## NbPd2Al [P4/mmm]
hybrid DFT (HSE06) results
lowest optical phonon at the zone centre (negative if imaginary): 114.5 cm⁻¹

## tetragonal SrHfPd2 [P4/mmm]
HISS results
elastic Debye temperature: 225.3 K

## rhombohedral ZrV2N3 [R32]
DFT (r2SCAN) results
volume: 9.7 Å³ per atom

## orthorhombic Ta3InC [Cmcm]
DFT (r2SCAN) results
remark: doubtful: two programs disagree under PBEsol
density: 13.87 g/cm³

## orthorhombic GaAlBAs3 [Imm2]
DFT (PBEsol) results
lowest optical phonon at the zone centre (negative if imaginary): 74.82 cm⁻¹

## TiRh2Ge2 [I4/mmm], +3% biaxial strain in the (001) plane
DFT (r2SCAN) results
remark: without LO-TO splitting
highest zone-center phonon frequency: 332 cm⁻¹

## tetragonal SrCaLa4In2N2 [I4/mmm]
hybrid DFT (HSE06) results
density of states within about 0.2 eV of the Fermi level: 0.282 states/eV per atom

## Ni2AuGa [Fm-3m]
DFT (r2SCAN) results
lowest optical phonon at the zone centre (negative if imaginary): 148.5 cm⁻¹

## tetragonal CdIn2SiN4 [I-42m], at 10 gigapascals
GW (G0W0 from HSE06) results
theoretical band gap: 2.09 eV

## monoclinic Ca2Cd3Se4Te [Cm]
optB88-vdW results
volume: 26.2 Å³ per atom

## Hf2CSn MAX phase [P63/mmc]
DFT (PBEsol) results
theoretical band gap: 0.00 eV

## tetragonal MgAg2Se4 [I41/a]
TM results
volume: 21.7 Å³ per atom